First-principles data

crystal, symmetry, case, functional, remark, result, experimental value
In2Ga3Sb5, Imm2, "(100) facet, 8.9 Å thin film", r2SCAN, -, theoretical smallest direct gap 0.984 eV, "bulk Ga0.6In0.4Sb (alloy, F-43m): band gap 0.4 eV (polycrystal, 300 K, electrical and optical)"
RuPdGe2, P21, -, PBE, doubtful, density of states within about 0.2 eV of the Fermi level 0.194 states/eV per atom, -
zinc(II) selenide, -, -, revPBE+D3(BJ), doubtful: it includes the strain energy of another functional's geometry, formation energy -0.62 eV/atom, "formation enthalpy -164.54 kJ/mol, or -0.85267 eV/atom (298 K)"
ScBiO2Te, Fmm2, "point defect Bi_Sc⁰, 25-atom supercell, -2% in-plane biaxial strain, (110)-oriented in the ordered crystal's frame, pure-element reservoirs", PBEsol, -, formation energy 4.86 eV, -
MoVS4, P-6m2, -, HSE06, -, largest spin moment on one atom 0.987 μB, -
ZrPbSiO6, P2, -, SevenNet-0 (machine-learned potential), -, volume 21.7 Å³/atom, -
SnSiGe2, P-4m2, -, GFN1-xTB (tight binding), -, energy of mixing from SiGe and SnGe in the F-43m structure -32.04 meV/atom, -
SrCaNi4As4, C2/m, "(010) facet, 4.1 Å thin film", PBEsol, -, mean distance to the nearest neighbour 2.392 Å; distance between the film's outermost nuclei 2.567 Å; shortest distance between two atoms 2.286 Å, -
Au3CuSn4, C2/m, "(100) facet, 16.1 Å thin film", PBEsol+D3(BJ), doubtful: it includes the strain energy of another functional's geometry, surface energy 1.55 J/m2, -
InGa2As2Sb, P3m1, "neutral Ga-on-In antisite, 24-atom cell, from the pure elements", MACE-MPA-0 (machine-learned potential), -, formation energy -0.15 eV, -
SnPtS2Te2, P2/m, "Br substituting for Te, 12.5% Br", optB88-vdW, -, density of states within about 0.4 eV of the Fermi level 0.315 states/eV per atom, -
Rb2CaH4, I4/mmm, -, LDA, doubtful: it includes the strain energy of another functional's geometry, formation energy -0.46 eV/atom, -
Ta2MoCo, Fm-3m, -, rev-vdW-DF2, doubtful: it includes the strain energy of another functional's geometry, formation energy -0.14 eV/atom, -
Al2TeSe, -, "point defect S_Se in a sheet, on 1 of 12 sublattice sites", PBE+D3, doubtful, electron affinity 3.69 eV, -
HfTiN2Cl2, Pmm2, "two-dimensional structure, 2L", rev-vdW-DF2, doubtful, ionization energy 5.51 eV, -
magnesium metagermanate, R32, "point defect V_Ge⁰, 40-atom cell, μi = μi(pure element)", SevenNet-0 (machine-learned potential), -, formation energy 9.78 eV, -
InNbP2Br2, Pm, "two-dimensional structure, 1L", PBE+D3(BJ), -, mean distance to the nearest neighbour 2.533 Å; height between the outermost atoms 3.231 Å; lattice constant a 3.677 Å; lattice constant b 6.713 Å, -
TlBiSSe, C2/m, -, PBE, -, bulk modulus 38 GPa, -
elemental silicon, -, -, LDA, -, shear modulus (Hill average) 63.57 GPa; Young's modulus (Hill average) 156.3 GPa; elastic constant C11 160.2 GPa; elastic constant C12 64.32 GPa; elastic constant C44 76.80 GPa; Poisson's ratio (Hill average) 0.229, "shear modulus 66.2 GPa, Young's modulus 169 GPa (diamond, 298 K, in the (111) plane), C11 165.7 GPa (cubic, single crystal), C12 64 GPa (single crystal, 300 K), C44 79.6 GPa (cubic, single crystal, 298 K), Poisson's ratio 0.28 (diamond cubic, 300 K, (100) orientation)"
BaAu2PbO4, C2/m, "(010) facet, 9.5 Å thin film", revPBE, doubtful, work function 4.22 eV, -
GeSi4C5, I-4m2, -, HSE06@PBE, -, theoretical widest gap near the Fermi level 2.281 eV; theoretical gap between filled and empty levels 2.281 eV, -
NaCl-type caesium fluoride, -, -, HSE06, -, theoretical band gap 7.36 eV, band gap 10.0 eV
SnSi5C6, P3m1, "point defect V_Sn⁰, 48-atom supercell", PBEsol+D3, "doubtful: the moment doesn't fit the electron count, so bands are partly filled on this k-mesh", theoretical gap between filled and empty levels 0.000 eV, -
RbKNb2O6, Amm2, "point defect N_O (site 4 of 4), 8.33% N-doped", PBEsol, -, theoretical gap between filled and empty levels 0.557 eV, -